pristine MgO(100) surface, reaction AlMe3 → AlMe2* + Me* (dissociative adsorption), 1.41 nm² cell by r2SCAN+rVV10 (remark: this method missed its lab check on barriers) -> activation barrier from the adsorbed state 2.16 eV, E_TS − E(separated reactants) 0.12 eV, activation energy for the back reaction 0.05 eV
H-covered Al0.25Ga0.75N(000-1), reaction Mg(C5H5)2(g) + H* → MgC5H5* + C5H6(g) (exchange with a surface group; the molecule's C atom bonds to the surface group's H atom, and the rest of the molecule stays on the surface) at a surface N atom, H on three top atoms in four, 1.04 nm² cell by RPBE//r2SCAN+rVV10 (remark: not checked against measurements; crowded by its periodic images; one random arrangement of the alloy) -> activation energy (largest minimum-to-saddle rise) 1.55 eV